CoNi3Ag4 intermetallic [R3m] was studied in DFT (r2SCAN), where its magnetization M equals 0.48 μB per atom.

MoSbF6 [R-3] was studied in DFT (LDA), where its magnetization M equals 0.38 μB per atom.

β-MnO2 [P42/mnm] (+1.5% biaxial strain in the (001) plane) was studied in TASK, where its magnetization M equals 0.00 μB per atom.

Within DFT (r2SCAN), Mo2Ir3Co3 intermetallic [Pm] (+1.5% [100] uniaxial strain) is found to have a magnetization M of 0.43 μB per atom.